First-principles data

uncovered (110) face of tungsten, surface W atom (bonded to 10 W, and to C of the adsorbate; 0.1 Å above the adsorbate-free surface's top heavy atom; one of 3 alike) beside reacted AlMe2(OiPr) (split into C4H10AlO (on W) and CH3 (on W)), coverage 0.88 per nm² by PBEsol ΔSCF on r²SCAN+rVV10 geometries (remark: its lab check passed, but had no case like this; other products may be lower) → core-level W 4f7/2 binding energy (from the Fermi level, calibrated to one measured line) 31.27 eV, core-level W 4f7/2 binding-energy shift (relative to the substrate's own line) -0.13 eV
W(110)–amorphous HfO2–W(110) junction with O added at an areal density of 6.2 nm⁻², W atom (bonded to 1 O at 2.10 Å, 8 W at 2.52 to 3.20 Å and 1 Hf at 2.92 Å; 0.3 Å into the electrode from the electrode's outer plane) in a stack by PBEsol ΔSCF on r²SCAN geometries (remark: atoms' shifts narrowly missed their lab check; one small model of the interface; the stack has a lower, rebuilt form) → core-level W 4f7/2 binding energy (from the Fermi level, calibrated to one measured line) 30.83 eV, core-level W 4f binding-energy shift (relative to the mean line inside the electrode) -0.29 eV, initial-state part of the W 4f shift (relative to the mean line inside the electrode) -0.26 eV, final-state (screening) part of the W 4f shift (relative to the mean line inside the electrode) -0.03 eV
α-quartz SiO2(0001) with a geminal silanol surface concentration of 9.7 × 10¹⁴ cm⁻², W atom (in C12H31N4W; bonded to 4 N, and to O of the surface) of reacted W(NtBu)2(NMe2)2 (turned into C12H31N4W (with H from the slab, on O)), coverage 0.70 per nm² by PBEsol ΔSCF on r²SCAN+rVV10 geometries (remark: its lab check passed, but had no case like this; its calibration, in a metal, may not carry over; other products may be lower; less sure for a transition metal in a compound) → core-level W 4f7/2 binding energy (from the vacuum level of the adsorbate-free surface, calibrated to one measured line) 38.32 eV